Within r2SCAN on HSE06 geometries, Si-site vanadium neighboring C-site S in 4H-SiC (4H polytype, charge +1, spin 1, on the quasi-cubic site of C and the quasi-cubic site of Si, about C3v symmetry, nucleus: C with 4 Si at 1.93 to 1.95 Å and 1 V at 2.48 Å, 2.48 Å from the atom with the most spin) is found to have a site spin magnetisation (Voronoi-cell integration) of 0.020 electrons.

An In$_{\mathrm{Hf}}$-Al$_{\mathrm{Hf}}$ pair in monoclinic HfO$_2$ (space group #14) (charge -1, spin 1/2, about C1 symmetry, nucleus: Hf with 7 O at 2.03 to 2.28 Å, 3.68 Å from the atom with the most spin) was studied in DFT-HSE06 (remark: this charge is never the stable one), where its site spin magnetisation (Voronoi-cell integration) equals 0.001 electrons.